Simulation summary

Task: estimate the RPBE//rev-vdW-DF2 result for the reaction Mo((CH3)3CN)2(N(CH3)2)(NH)* → Mo((CH3)3CN)2(N(CH3)2)* + NH* on Mo/N-terminated β-Mo2N(001) (remark: the program warned about an electronic state).
Answer: energy barrier for the surface reaction from the adsorbed initial state 1.01 eV

Task: estimate the rev-vdW-DF2 result for the loss of one H atom from adsorbed CH$_{3}$NH$_{2}$ to the N/Ti-terminated TiN(100) surface, leaving CH$_{2}$NH$_{2}$* and H* (remark: this method missed its lab check).
Answer: energy barrier for the surface reaction from the adsorbed initial state 1.57 eV and transition-state energy relative to the gas-phase reactant 0.55 eV

Q: What does optB88-vdW//rev-vdW-DF2 give for the reaction SiH3OC(CH3)(CHC(CH3)(O))* → acac* + SiH3* on Si-terminated CoSi2(111) (acac: acetylacetonate) (remark: the same calculation in rev-vdW-DF2 missed its lab check; a lower, chelated state may have been missed)?
A: The energy barrier for the surface reaction from the adsorbed initial state is 0.72 eV.

Task: estimate the RPBE//rev-vdW-DF2 result for the surface reaction cyclo[CH$_{2}$CH$_{2}$CH$_{2}$CH$_{2}$CH$_{2}$CH](ads) → cyclo[CH$_{2}$CH$_{2}$CH$_{2}$CH$_{2}$CHCH](ads) + H(ads) on Ru(0001).
Answer: energy barrier for the surface reaction from the adsorbed initial state 0.40 eV